Simulation summary

According to DFT (r2SCAN), ZnCo₄Fe (space group Cmmm, #65) has a real part ε1 of the complex permittivity for 633 nm light of -6.3 and an imaginary relative permittivity (2nk) at 633 nm of 20.
According to DFT (r2SCAN), SnGa₂ (space group Fd3̄m, #227) has a mean Bader atomic volume of gallium of 18.9 Å3 and a mean Bader atomic volume of tin of 25.7 Å3.
At the r2SCAN+rVV10 shifted to the HSE06 gap level, Ba₂SiS₄ (space group P2₁/m, #11) shows an index of refraction for b-polarized light (589 nm) of 2.23, a real part of the refractive index at 589 nm with the electric field 33° off the a axis of 2.23 and a RI at 589 nm (14° from the c axis) of 2.27.
At the r2SCAN+rVV10 level, NaSr2SbBr8 (space group P2/m) shows a density-of-states mass of conduction electrons of 2.7 m0, a NC (300 K) of 1.1e+20 cm⁻³, a gap to the next-higher conduction band of 0.24 eV, an effective mass of holes of 1.5 m0, a density of states effective mass of holes of 1.5 m0 and a VB effective density of states at 300 K of 4.4e+19 cm⁻³.
According to DFT (r2SCAN), Ti₃Hf₂N₄ (space group P3̄m1, #164) has a real part ε1 of the complex permittivity for 633 nm light of -6.3 and an imaginary relative permittivity (2nk) at 633 nm of 12.
At the DFT (r2SCAN) level, Re₄PrSi₂ (space group Cmmm, #65) shows a ρλ along the worst axis of 34.2 ×10⁻¹⁶ Ω m².
At the DFT (r2SCAN) level, In₂AgCuPd₂Zr₂ (space group P4̄m2, #115) shows an unscreened Drude plasma frequency ħω_p of 3.65 eV, a minimum principal-axis bare plasma energy ħω_p,min of 3.53 eV, a lowest plasmon energy of 12.89 eV, an αs (opaque sample) of 50 %, a luminous transmittance of a 10 nm thick film of 36 % and a width of the hyperbolic frequency range of 0.00 eV.
At the DFT (r2SCAN) level, Al₉HfLi₂ (space group P4/mmm, #123) shows a reflectance at a wavelength of 450 nm of 71 %, a reflectance at a wavelength of 550 nm of 70 %, a reflectance at a wavelength of 633 nm of 68 % and a reflectance at a wavelength of 650 nm of 68 %.
According to DFT (r2SCAN), Sn₁₂YSr₃ (space group P4/mmm, #123) has a reflectance at a wavelength of 450 nm of 75 %, a reflectance at a wavelength of 550 nm of 82 %, a reflectance at a wavelength of 633 nm of 82 % and a reflectance at a wavelength of 650 nm of 82 %.
According to r2SCAN+rVV10, KY3Ag2Se6 (space group C2/m) has a formation enthalpy of -1.58 eV per atom.
According to r2SCAN+rVV10, Rb₅As₂Br₂ (space group Cmce, #64) has a magnetic moment of 0.00 μ_B/atom.
According to DFT (r2SCAN), Rh₆HfSb (space group P4/mmm, #123) has a density of states at the Fermi level of 0.56 per eV per atom.
According to DFT (r2SCAN), the 121Sb Mössbauer spectrum of Sn₃Pd₄La₂Sb (space group P4̄m2, #115) has a Sb Mössbauer isomer shift with respect to InSb of 0.53 mm/s, a Sb quadrupole interaction eQV_zz of 7.30 mm/s, an electric field gradient (EFG) Vzz at antimony nuclei of -16.7 ×10²¹ V/m² and an electric field gradient asymmetry η at the antimony nucleus of 0.00.
According to r2SCAN+rVV10, CdAg₂I₂Br₂ (space group Pmn2₁, #31) has a volume per atom of 33.7 Å3/atom.
At the r2SCAN+rVV10 level, Tl2PbThSe4 (space group P2/m) shows a mean Bader atomic volume of thallium of 31.7 Å3, a mean Bader atomic volume of lead of 25.7 Å3, a mean Bader atomic volume of thorium of 22.5 Å3 and a mean Bader atomic volume of selenium of 34.0 Å3.
At the DFT (r2SCAN) level, GaZr₄Ge₇ (space group I4̄m2, #119) shows an absorption cross section per unit volume of a small sphere in water from 400 to 700 nm of 9.8 μm²/μm³ and an absorption cross section per unit volume of a small sphere in water from 700 to 1350 nm of 3.3 μm²/μm³.
At the DFT (r2SCAN) level, In₂Zn₅S₈ (space group I4̄m2, #119) shows a nearest-neighbour Zn–S distance of 2.30 Å and a nearest-neighbour In–S distance of 2.44 Å.
At the hybrid DFT (HSE06) level, Tl4Mn3Cl10 (space group I4/mmm) shows a computed electronic band gap of 4.69 eV.
According to DFT (r2SCAN), Ga₃Nb₄Ti₂C₃ (space group C2/c, #15) has a stiffness coefficient c11 of 310 GPa, a stiffness coefficient c12 of 123 GPa, a stiffness coefficient c13 of 110 GPa, a stiffness coefficient c22 of 309 GPa, a stiffness coefficient c23 of 112 GPa and a stiffness coefficient c33 of 287 GPa.
According to DFT (r2SCAN), Au₃Pd₃Sc₂ (space group R32, #155) has an interband imaginary permittivity ε″ at 0.5 eV of 43, an interband imaginary permittivity ε″ at 0.75 eV of 22, an interband imaginary permittivity ε″ at 1 eV of 15, an interband imaginary permittivity ε″ at 1.25 eV of 14, an interband imaginary permittivity ε″ at 1.5 eV of 21 and an interband imaginary permittivity ε″ at 2 eV of 22.
At the DFT (r2SCAN) level, GaSc₄AsSe₂ (space group P2/m, #10) shows an intraband plasma frequency of 2.53 eV, an rms Fermi velocity ⟨v_F²⟩^(1/2) of 4.61 ×10⁵ m/s, an interconnect figure of merit ρλ of 37.2 ×10⁻¹⁶ Ω m², a minimum plasma energy ħω_p of 2.36 eV, an ωp,max of 2.73 eV and a product of resistivity and electron mean free path along the most favourable axis of 33.5 ×10⁻¹⁶ Ω m².
According to r2SCAN+rVV10, BiTeSe₄ (space group P2/m, #10) has a stiffness coefficient c46 of -8.7 GPa.
At the r2SCAN shifted to the HSE06 gap level, CsTl2Sc3F12 (space group R-3m) shows a zero-frequency electronic refractive index of 1.56, an optical permittivity ε_opt of 2.44, a refractive index at 589 nm of 1.58, a long-wavelength Δn of 0.037, a birefringence at a wavelength of 589 nm of 0.038 and an Abbe number Vd of 46.
According to r2SCAN+rVV10, Bi₂YLa₃ (space group P4̄m2, #115) has a per-atom electron population of the occupied Bi(6s) states of 1.6, a band center ε_6s − EF of occupied Bi states of -10.99 eV, a per-atom electron population of the occupied Bi(6p) states of 3.6 and a band center ε_6p − EF of occupied Bi states of -2.64 eV.